Computed values

We ran r2SCAN+rVV10 on 1L-ZrNCl/Pd(111) and found that its work per unit area to rigidly separate the interface is 0.521 J/m², its height of the monolayer above the substrate surface is 2.72 Å, its contact work function is 5.33 eV and its vacuum level shift on adding the 2D layer is -0.578 eV.
When the Cd(0001)/olivine-type BeAl$_2$O$_4$(100) interface is calculated with r2SCAN+rVV10 (remark: this method failed a lab check: a work of adhesion's change between two substrates), the separation work is 1.18 J/m².
We ran r2SCAN+rVV10 with HSE06 band edges on F-43m ZnS(111)B on P21/c BaO2H2(001), fit 2 and found that its VBO (ZnS − BaO$_2$H$_2$) is 1.68 eV and its CBO (ZnS − BaO$_2$H$_2$) is -1.39 eV.
We ran r2SCAN+rVV10 on orthorhombic NiSb$_2$(010) grown on cubic ZrRu(110) and found that its ideal work of separation (W$_{sep}$) is 2.49 J/m², its closest atomic contact across the interface is 2.66 Å and its contact potential difference is 0.377 eV.
We ran r2SCAN+rVV10 with HSE06 band edges on P21/c SrNb2O6(101) on I-42d CuAlS2(101) and found that its VBO (SrNb$_2$O$_6$ − CuAlS$_2$) is -3.29 eV and its CBO (SrNb$_2$O$_6$ − CuAlS$_2$) is -1.92 eV.
We ran r2SCAN+rVV10 with HSE06 band edges on triclinic CaGe$_2$O$_5$(10$\bar{1}$) on top of rhombohedral GeSb$_2$Te$_4$(0001) and found that its VBO (CaGe$_2$O$_5$ − GeSb$_2$Te$_4$) is -2.97 eV and its CBO (CaGe$_2$O$_5$ − GeSb$_2$Te$_4$) is 1.47 eV.
When Sn on AlGaAs2(001) is calculated with r²SCAN, the interfacial energy is 0.451 J/m².
When cubic YPd$_3$(100) grown on tetragonal HfSiO$_4$(110) is calculated with r2SCAN+rVV10, the closest atomic contact across the interface is 2.19 Å and the dipole-induced potential shift at the interface is -0.526 eV.
We ran r2SCAN+rVV10 on orthorhombic NiFe$_2$O$_4$(100) [spinel (110)] grown on cubic Ge(110) and found that its ideal work of separation (W$_{sep}$) is 1.69 J/m², its closest atomic contact across the interface is 1.88 Å and its dipole-induced potential shift at the interface is 0.468 eV.
We ran r2SCAN+rVV10 with HSE06 band edges on the cubic Cu(111)/orthorhombic SrIn$_2$O$_4$(100) contact (remark: this method failed a lab check: a barrier's change between two metals on one substrate) and found that its barrier height Φ$_{Bn}$ is 0.812 eV and its barrier height Φ$_{Bp}$ is 2.68 eV.
We ran r2SCAN+rVV10 with HSE06 band edges on a CaI$_2$/WTe$_2$ van der Waals heterostructure and found that its CBO (CaI$_2$ − WTe$_2$) is 1.12 eV.
We ran r2SCAN+rVV10 with HSE06 band edges on tetragonal ZrO$_2$(001) on top of triclinic HfZrO$_4$(001) [baddeleyite (001)] and found that its VBO (ZrO$_2$ − HfZrO$_4$) is -0.594 eV and its CBO (ZrO$_2$ − HfZrO$_4$) is -0.270 eV.
When P63/mmc Cr2AlC(0001) on Fm-3m Au(100), fit 4 is calculated with r2SCAN+rVV10, the ideal work of separation (W$_{sep}$) is 3.81 J/m², the closest atomic contact across the interface is 2.62 Å and the contact potential difference is -0.484 eV.
We ran r2SCAN+rVV10 on a PtSSe/Mo$_x$W$_{1-x}$S$_2$ (x = 0.25) van der Waals heterostructure and found that its interlayer binding energy is 16.1 meV/Å², its vdW gap width is 3.45 Å and its interface dipole (ID) is -0.0347 eV.
We ran r2SCAN+rVV10 with HSE06 band edges on orthorhombic PbZrO$_3$(001) on top of cubic PbS(100) and found that its VBO (PbZrO$_3$ − PbS) is -1.75 eV and its CBO (PbZrO$_3$ − PbS) is 1.34 eV.
When cubic Mo$_3$Ga(110) grown on orthorhombic AlTaO$_4$(010) is calculated with r2SCAN+rVV10, the closest atomic contact across the interface is 2.04 Å and the dipole-induced potential shift at the interface is 0.654 eV.